DFT-PBEsol predicts that a Gaᵢ[0] center in InGa₃P₃Sb [Pmm2] (32-atom host supercell, chemical potentials taken from the elemental phases) has a defect formation energy of 2.36 eV. PET-MAD-S 1.6 (machine-learned potential) predicts that an In_Zn[0] center (5-fold site) in Ba₂AgZn₃In₄ [P-4m2] (30-atom host supercell, chemical potentials taken from the elemental phases) has a defect formation energy of -0.29 eV. DFT-r2SCAN predicts that a Te_Se center (site 1 of 2) in Sc₅SbSe₄ [C2/m] (1/12 substitution) has a length of lattice vector a of 6.840 Å, a cell parameter along the b axis of 19.72 Å, a cell length c of 3.937 Å, a ⟨d⟩ from the doped site to its 6 NNs of 2.948 Å and a relative change in volume per atom of 1.542 %. revTPSS predicts that a V_Cr[0] center in CrAl₇ [Fm-3m] (32-atom simulation cell, Al-rich chemical potentials) (remark: doubtful: it includes the strain energy of another functional's geometry) has a defect formation energy of 0.50 eV. DFT-r2SCAN gives BeZnTe₂ (010) [Pna2₁] (16.5 Å thick) an E_surf of 0.32 J/m^2. r2SCAN+SOC predicts that a neutral Ag vacancy (site 3 of 4) in Pt3Ag2 [P1] (30-atom cell) has a density of states within about 0.4 eV of the Fermi energy of 0.824 states/eV per atom. DFT-r2SCAN predicts that YPd₂Si (11-20) [P6₃/mmc] (10.6 Å thick) has an E_vac − EF of 3.99 eV. DFT-PBEsol predicts that Sn₃SiGe₄ [Amm2] has a density of states within about 0.4 eV of the Fermi energy of 0.113 states/eV per atom. OFR2 predicts that Sn₅Ge₄Si [Cm] has a density of states within about 0.4 eV of the Fermi energy of 0.075 states/eV per atom. DFT-r2SCAN gives TiCo₆Si₅ [P2/m] (remark: doubtful: it relaxed to a cell whose proportions differ from the given one's by over 8%) a density of states within about 0.4 eV of the Fermi energy of 0.300 states/eV per atom, a spin polarization near the Fermi level of 35.78 % and a largest local spin magnetic moment μ_spin of 1.040 μB. SCAN predicts that PbSnTe₂ (11-20) [R-3m] (9.0 Å thick) (remark: doubtful: it includes the strain energy of another functional's geometry) has an E_surf of 0.25 J/m^2. DFT-r2SCAN gives the (110) surface of Ag2MnCr2S6 [C2/m] (10.1 Å film) a magnetic moment of 0.82 μB per atom. DFT-r2SCAN gives Pt substituting for Ta (site 1 of 3) in TaSe2 [P-6m2] (1 in 16) (remark: doubtful: the cells may differ in a second way, such as a distortion that only some of them made, so their differences needn't come from the stated change) a density of states within about 0.4 eV of the Fermi energy of 0.477 states/eV per atom. DFT-PBEsol predicts that Hf₄Zn₅GaAl₆ [Cm] (well-separated dopants) (remark: doubtful) has a pair interaction energy (negative = attractive) of 0.028 eV. DFT-r2SCAN gives La₄GeAs₂ [I-42d] a density of states within about 0.4 eV of the Fermi energy of 0.805 states/eV per atom. DFT-HSE06 gives V₄Pt₅Au (110) [P4/mmm] (3.8 Å thick) (remark: doubtful: it includes the strain energy of another functional's geometry) an E_surf of 2.40 J/m^2. MACE-MPA-0 (machine-learned potential) predicts that a Zn_Cu center in TiCoCuAl [F-43m] (1/8 substitution) has a ΔE_sub of 0.26 eV. DFT-HSE06 predicts that a neutral C vacancy in a sheet of Sc2CF2 (35-atom cell) has an E_vac − EF of 3.14 eV. DFT-r2SCAN predicts that RbKNaCuF₆ [F-43m] has a volume of 14.1 Å3/atom. DFT-r2SCAN predicts that a (110)-oriented film of Zr₃Ag₅ (slab thickness of about 7 Å) has an E_vac − EF of 4.15 eV. DFT-r2SCAN gives a P_O center (2-fold site) in GdSeO₃Cl [Pnma] (1/12 substitution) a net spin magnetization integrated over the cell of 29 μB and a largest local spin magnetic moment μ_spin of 6.927 μB. DFT-HSE06 predicts that a neutral Se interstitial in PtPd3Se8 [C2/m] (36-atom cell) has a density of states within about 0.4 eV of the Fermi energy of 0.280 states/eV per atom. DFT-r2SCAN gives a P_B center in AlB2-type titanium diboride (1/16 substitution) a ΔE_sub of 2.68 eV. N12 gives Au₂In₂Bi (100) [Cmc2₁] (8.6 Å thick) a density of states within about 0.2 eV of the Fermi energy of 0.415 states/eV per atom.